{"formula": "ordered Ba0.5Sr0.5Cu", "sg": "P4/mmm", "xc": "HSE06 hybrid DFT", "electronic density of states near the Fermi level (within about 0.2 eV) [states/eV per atom]": 0.609, "⟨v_F⟩ [10⁵ m/s]": 4.937}